At the r2SCAN+rVV10 level, CaAuSCl (Cmme, No. 67) shows a net spin moment of 0.0 μB per atom.

At the r2SCAN+D4 level, GeSeF2 (I-4m2, No. 119) shows a ρ of 4.19 g/cm³ and an energy relative to the most stable decomposition products of 52 meV atom⁻¹.

According to DFT (r2SCAN), NaMgSb (P4/nmm, No. 129) has an effective mass of electrons of 0.43 m₀.

At the r2SCAN+rVV10 level, trigonal dilithium hexafluorozirconate shows a heat of formation of -3.7 eV atom⁻¹.

According to r2SCAN+rVV10, Rb2HgTe2 (Ibam) (remark: without LO-TO splitting) has a highest-frequency Γ mode without LO–TO splitting of 134 cm^-1.

At the r2SCAN+rVV10 level, KSnCl3 (P212121) shows a net spin moment of 0.0 μB per atom.

At the DFT (r2SCAN) level, ThFeP2 (P4/nmm) shows a V/N of 18 A^3/atom.

According to r2SCAN+D4, tungsten(VI) dioxydibromide (Fmm2, No. 42) has a ρ of 5.55 g/cm³ and an energy relative to the most stable decomposition products of -31 meV atom⁻¹.

In the lab, ZrI2 (α (β-MoTe2 type), P21/m) shows a band gap of 0.1 eV (approximate, electrical). At the hybrid DFT (HSE06) level, zirconium(II) iodide (R3m, No. 160) shows a calculated band gap E_g of 0.9 eV.

At the DFT (r2SCAN) level, BaZn2 (P6/mmm) shows a flat-surface solar absorptance of 32 %, a −ε_1/ε_2 at 555 nm of 1.41, a reflectivity R(λ = 555 nm) of 68 %, a T_vis (daylight, 10 nm thick film) of 51 %, a reflectivity difference ΔR between polarisations at λ = 555 nm of 27 points and a middle principal plasma frequency normalised by the highest of 1.

When Rb2O (Fm-3m) is measured, the formation enthalpy is -339 kJ/mol (298 K). At the rev-vdW-DF2 level, rubidium(I) oxide (P42/mnm, No. 136) shows a heat of formation of -1.0 eV atom⁻¹.

According to r2SCAN+rVV10, CsCuZrSe3 (Cmcm, No. 63) (gap: own, wavelength: 589, thickness: 500) has a birefringence at 589 nm of 2.018.